Simulation summary

The reaction Ru(PhEt)(Et-chd) → Ru(PhEt)* + Et-chd* (Ru(PhEt)(Et-chd) = (1-ethyl-1,4-cyclohexadiene)(ethylbenzene)ruthenium) at a full inhibitor layer of butanethiol (bound by BuSH → C4H9S* + ½ H2; 6.1 per nm²), less one molecule per cell, on bare (111) face of copper (surface cell area 1.48 nm²) was studied in optB88-vdW//r2SCAN+rVV10 (remark: not checked against measurements; a surface atom is drawn up, over an unknown barrier; from a constrained structure, not a true saddle; its electronic state is in doubt; the inhibitors move aside, over an unknown barrier), where its transition-state level, with the zero of energy at the separated reactants equals 2.84 eV, its activation barrier relative to the adsorbed state equals 3.75 eV and its change in transition-state energy on inhibition, inhibited minus uninhibited, most favourable site on each surface equals 3.02 eV. The reaction [C6H6N]* + AlCl3 → Cl* + [C6H6N]AlCl2* at a full inhibitor layer of aniline (bound by aniline → C6H6N* + ½ H2; 2.7 per nm²) on bare (110) face of tungsten (surface cell area 1.48 nm²) was studied in optB88-vdW//r2SCAN+rVV10 (remark: not checked against measurements), where its transition-state level, with the zero of energy at the separated reactants equals -0.45 eV, its activation barrier relative to the adsorbed state equals 1.28 eV and its energy of the adsorbed products relative to the separated reactants equals -1.29 eV. The reaction [C6H5O]* + MoCl5 → Cl* + [C6H5O]MoCl4 at a full inhibitor layer of phenol (bound by phenol + OH* → C6H5O* + H2O; 4.1 per nm²) on amorphous SiO2 film surface with an areal OH density of 4.1/nm² (surface cell area 1.45 nm²) was studied in rev-vdW-DF2//r2SCAN+rVV10 (remark: not checked against measurements; one patch of a glass that a learned potential made; the slab has a lower form), where its transition-state level, with the zero of energy at the separated reactants equals 2.13 eV, its activation barrier relative to the adsorbed state equals 2.74 eV, its energy of the adsorbed products relative to the separated reactants equals 0.33 eV and its reaction energy between isolated reactants and isolated products equals 0.61 eV. Within rev-vdW-DF2//r2SCAN+rVV10, the reaction O-H* + Hf(MeCp)2Me(OMe) → O-Hf(MeCp)2Me* + MeOH (Hf(MeCp)2Me(OMe) = methoxo(methyl)bis(methylcyclopentadienyl)hafnium) at a full inhibitor layer of ethanol (bound by EtOH + OH* → C2H5O* + H2O; 5.9 per nm²) on amorphous HfO2 film surface with an areal OH density of 6.7/nm² (surface cell area 1.19 nm²) (remark: not checked against measurements; a surface atom is drawn up, over an unknown barrier; an unconfirmed saddle; one patch of a glass that a learned potential made) is found to have a transition-state level, with the zero of energy at the separated reactants of 2.06 eV, an activation barrier relative to the adsorbed state of 2.78 eV and a change in transition-state energy on inhibition, inhibited minus uninhibited, most favourable site on each surface of 2.55 eV.